compound & space group & system & method & median v$_g$ (heat carriers, lowest-κ direction) [km/s] & median relaxation time τ of the heat carriers in the most thermally resistive direction [ps] \\
\hline
Cs$_2$MnTe$_2$ (cesium manganese telluride) & #72 & at a temperature of 300 K & r²SCAN+rVV10 & 0.88 & 4.7 \\
WSeS & P-3m1 & at 300 K & r²SCAN+rVV10 & 1.3 & 130 \\
1T''-niobium(IV) telluride & - & at a temperature of 300 K & r²SCAN+rVV10 & 0.99 & 46 \\